Calculated properties

Si in Fd3̄m, interstitial copper atom at an extrinsic-type stacking fault lying in the (111) plane, charge state +1 | r2SCAN (VASP) (remark: not checked against measurements; the reference site may not be converged) | minimum segregation energy over sites in or beside the fault (negative for attraction) -0.048 eV
gaseous CHF2OCH3⁺, doublet, cation of: difluoromethyl methyl ether | ωB97X-D3(BJ) | zero-point vibrational energy 1.682 eV
Al3Ti in I4/mmm, free-standing 0.61 nm diameter [110] nanowire, D022 structure, 10 atoms per repeat, as Al7Ti3 | r2SCAN (remark: magnetic here, unlike the bulk, perhaps spuriously) | maximum magnetic moment per atomic site 1.48 Bohr magnetons | minimum local magnetic moment (negative if antiparallel to the largest) -0.01 Bohr magnetons | Σμ_i over all atoms in the 10-atom cell 3.38 Bohr magnetons
InGaZnO₄ in P2/m, Hf incorporated on the In sublattice next to a Ga vacancy defect, Ga and Zn ordered in rows, charge -2, on the In site with 6 O at 2.15 to 2.21 Å, atom: O with 1 Hf at 1.97 Å and 2 In at 2.12 to 2.15 Å, 2.0 Å from the defect | r2SCAN ΔSCF (remark: such values missed their lab check) | O 1s binding energy shift with respect to the corresponding site in the pristine bulk -1.25 eV | O 1s core-level binding energy shift relative to the average over O sites in the perfect crystal -1.36 eV | initial-state component of the oxygen 1s XPS chemical shift, referenced to the same crystallographic site in the defect-free host -1.38 eV | final-state contribution to the O 1s core-level shift relative to the same site in the perfect crystal 0.13 eV